Calculated properties

compound & case & theory & result \\
\hline
gaseous Nb(SH)3⁻ & doublet, rearranged, anion of: tris(sulfanyl)niobium & ωB97X-D3(BJ) & shortest d(Nb–S) 2.170 angstrom \\
gaseous Nb(SH)3⁺ & doublet, cation of: tris(sulfanyl)niobium & ωB97X-D3(BJ) & minimum Nb–S distance between central atom and ligand 2.264 angstrom; longest Nb(center)–S(ligand) distance 2.279 angstrom; smallest angle subtended at niobium by two bonded sulfur atoms 107 deg; ∠(S–Nb–S)_max 113 deg \\
gaseous Nb(SH)5⁻ & doublet, anion of: pentakis(sulfanyl)niobium & ωB97X-D3(BJ) & minimum Nb–S distance between central atom and ligand 2.393 angstrom; longest Nb(center)–S(ligand) distance 2.440 angstrom; smallest angle subtended at niobium by two bonded sulfur atoms 86 deg; ∠(S–Nb–S)_max 164 deg \\